Calculated properties

LaYZn2P2O2 (No. 160), temperature: 300 / Boltzmann equation in PET-MAD, on a structure that the potential relaxed and DFT didn't / coherence fraction κ_C/κ_L at room temperature (MLIP, BTE): 2.53 % / fraction of the scattering of heat-carrying phonons arising from four-phonon (4ph) processes at room temperature in a Boltzmann transport calculation with a machine learning interatomic potential (MLIP): 6.6 % / phonon mean free path at 50% cumulative lattice thermal conductivity at room temperature (BTE, machine-learning potential): 49.3 nm / BTE-calculated a-axis lattice thermal conductivity κ_L at room temperature using a machine learning potential (MLP): 8.00 W/mK / lattice contribution to the thermal conductivity along b at room temperature (Boltzmann transport, ML interatomic potential): 8.00 W/mK / c-axis phonon thermal conductivity κ_ph at room temperature (Boltzmann transport equation, MLFF): 3.62 W/mK